DFT results

r2SCAN run on MgZn3S4 in P-4m2 finished: formation enthalpy = -1.16 eV/atom
PBEsol run on Ca3MgCuAg in I4/mmm finished: longitudinal acoustic velocity (polycrystalline average) = 4.019 km s⁻¹, shear sound speed (polycrystalline) = 2.160 km s⁻¹, θ_D from elastic constants = 244.7 K
PET-MAD-S 1.6 (machine-learned potential) run on NiPtPd8Bi2 in C2/m, at 1.5 GPa finished: atomic volume = 16.0 Å3/atom
PBEsol+D3(BJ) run on 2H delafossite AgAlO2, +1% uniaxial strain along [0001] finished: ΔE vs. the undeformed cell = 1.617 meV/atom, σ (uniaxial, tension positive) = 4.829 GPa